Computed values

* grain-boundary B in bcc Mo (Σ5 (001) twist), interstitial, 1.01 solute atoms per nm²: r2SCAN meta-GGA shortest B-Mo distance 2.20 Å, Bader charge of the B solute -1.09 e, expansion normal to the boundary, relative to the clean one 0.06 Å